First-principles data

MgMn2Pt3 [P4/mmm]; r2SCAN with spin–orbit coupling; magnetocrystalline anisotropy coefficient: -0.61 MJ/m³; MAE: -0.17 meV per magnetic atom